First-principles data

PBEsol+SOC predicts that tetragonal Ni<sub>5</sub>Mn<sub>2</sub>Cr in No. 139 (remark: doubtful) has a net spin moment of 0.64 μB/atom.
DFT-r2SCAN predicts that Ge substituting for Te in TlSe-type GaInTe<sub>2</sub> (substituted fraction x = 1/16) has a ΔE<sub>sub</sub> of 1.97 eV.
DFT-HSE06 predicts that the (110) surface plane of tetragonal AgAuHf in No. 123 (7.5 Å thick) (remark: doubtful: it includes the strain energy of another functional's geometry) has a specific surface energy of 1.32 J/m^2.
r²SCAN+SOC gives the (11-20) surface plane of rhombohedral MoTaZr<sub>2</sub>C<sub>4</sub> in No. 160 (8.0 Å thick) an average DOS within approximately ±0.2 eV of the Fermi level of 0.305 states/eV per atom.
r²SCAN+D3(BJ) gives a sheet of TiMo2S3Se3 in Cm (2 layers) an energy of cleavage of 0.48 J/m^2.
r²SCAN+SOC predicts that tetragonal SnSrLi<sub>2</sub>Se<sub>4</sub> in No. 121 has a calculated direct gap E<sub>g</sub>,dir of 2.101 eV.
DFT-HSE06 predicts that the neutral Si self-interstitial in tetragonal Sn<sub>8</sub>GeSi<sub>7</sub> in No. 81 (32 atoms per supercell, pure elements as reference) (remark: doubtful: it includes the strain energy of another functional's geometry) has a defect formation energy of 3.22 eV.
LAK gives Ir substituting for Hf in tetragonal HfCo<sub>2</sub>Si<sub>2</sub> in No. 139 (11.1% Ir substitution) an average DOS within approximately ±0.4 eV of the Fermi level of 0.444 states/eV per atom.